Simulation summary

NaInSb (No. 1) was studied in optB88-vdW (remark: doubtful: it includes the strain energy of another functional's geometry), where its ΔHf equals -0.27 eV per atom.